DFT results

compound; symmetry; case; lab value; method; result
tetragonal AgZn₂AlTe₄; I4̄; -; -; r2SCAN+rVV10; "D_calc 5.53 g/cc; decomposition energy ΔE_d (compound minus competing phases) 12 meV atom⁻¹; cohesive energy (E_coh) 2.99 eV/atom"
rhombohedral NiB₄; R3̄m; -; -; r2SCAN+rVV10; "D_calc 4.67 g/cc; decomposition energy ΔE_d (compound minus competing phases) 63 meV atom⁻¹; cohesive energy (E_coh) 6.06 eV/atom; Fermi-level density of states 0.16 per eV per atom"
triclinic LaBN₂; P1̄; -; -; r2SCAN+rVV10; "D_calc 5.85 g/cc; decomposition energy ΔE_d (compound minus competing phases) -13 meV atom⁻¹; cohesive energy (E_coh) 6.65 eV/atom"
GdHgSn2; P4/mmm; -; -; DFT (r2SCAN); "D_calc 9.87 g/cc; decomposition energy ΔE_d (compound minus competing phases) 15 meV atom⁻¹; cohesive energy (E_coh) 3.20 eV/atom; Fermi-level density of states 0.43 per eV per atom"
cubic PbLa₃I₃; I4₁32; -; -; DFT (r2SCAN); "D_calc 5.99 g/cc; decomposition energy ΔE_d (compound minus competing phases) -13 meV atom⁻¹; cohesive energy (E_coh) 4.00 eV/atom; Fermi-level density of states 0.47 per eV per atom"
Ba2MgCu2; Immm; -; -; DFT (r2SCAN); "D_calc 4.77 g/cc; cohesive energy (E_coh) 2.69 eV/atom; Fermi-level density of states 0.51 per eV per atom"
cubic SmPd₃S₄; Pm3̄n; -; -; DFT (r2SCAN); "D_calc 6.58 g/cc; decomposition energy ΔE_d (compound minus competing phases) -22 meV atom⁻¹; Fermi-level density of states 0.43 per eV per atom"
triclinic Ga₇Al₈GeSb₁₆; P1; -; -; HSEsol; "D_calc 4.94 g/cc; decomposition energy ΔE_d (compound minus competing phases) 35 meV atom⁻¹"
monoclinic SiS₂; P2₁/c; -; "SiS2 (Ibam): cohesive energy = 4.21 eV per atom (heats of formation); SiS2 (orthorhombic, Ibam): density = 2.04 g/cm³"; r2SCAN+rVV10; "D_calc 2.24 g/cc; decomposition energy ΔE_d (compound minus competing phases) -461 meV atom⁻¹; cohesive energy (E_coh) 4.40 eV/atom"
orthorhombic MoRu₃P₂; Pmn2₁; -; -; DFT (r2SCAN); "D_calc 9.62 g/cc; decomposition energy ΔE_d (compound minus competing phases) -40 meV atom⁻¹; cohesive energy (E_coh) 5.77 eV/atom; Fermi-level density of states 0.44 per eV per atom"
monoclinic Ba₇Cd(O₂)₈; Cm; no spin; -; PBE0; D_calc 5.62 g/cc
TaPdPt2; Pmmn; -; -; DFT (LDA); "D_calc 18.88 g/cc; decomposition energy ΔE_d (compound minus competing phases) -31 meV atom⁻¹; Fermi-level density of states 0.43 per eV per atom"
hexagonal Gd₃Ir₂In₄; P6̄; -; -; DFT (r2SCAN); "D_calc 10.58 g/cc; decomposition energy ΔE_d (compound minus competing phases) -13 meV atom⁻¹; cohesive energy (E_coh) 4.72 eV/atom; Fermi-level density of states 0.55 per eV per atom"
rhombohedral Mg₃IrO₆; R3̄; -; -; DFT (r2SCAN); "D_calc 5.54 g/cc; decomposition energy ΔE_d (compound minus competing phases) 27 meV atom⁻¹; cohesive energy (E_coh) 5.00 eV/atom"
trigonal Hf₈Ti₈Pd₄₈C; P3m1; no spin; -; DFT (r2SCAN); "D_calc 11.62 g/cc; cohesive energy (E_coh) 5.19 eV/atom; Fermi-level density of states 0.394 per eV per atom"
3R-CuRhO₂; -; -; -; r2SCAN+U; "D_calc 7.02 g/cc; decomposition energy ΔE_d (compound minus competing phases) -50 meV atom⁻¹"